{"compound": "ordered Cd0.25Zn0.75S0.75Te0.125Se0.125", "space_group": "Pm, #6", "system": "+2% equibiaxial strain in (100)", "method": "GGA-PBEsol", "hole mass (harmonic mean over directions) [m_e]": 0.291, "energy relative to the unstrained cell [meV/atom]": 5.922, "mean in-plane stress, positive in tension [GPa]": 2.268}
{"compound": "germanium selenide (GeSe)", "system": "sheet, +1.6% in-plane uniaxial strain perpendicular to the shortest lattice vector, other dimensions fixed", "method": "GGA-PBE", "remark": "doubtful", "hole mass (harmonic mean over directions) [m_e]": 1.684}